Simulation summary

r2SCAN with semicore states run on amorphous InGaZnO4, O atom (bonded to 3 In and 1 Zn at 2.08 to 2.16 Å), defect-free, quenched sample 3 (remark: such values missed their lab check; a learned potential made the glass) finished: ¹⁷O quadrupolar coupling constant C_Q = 1.16 MHz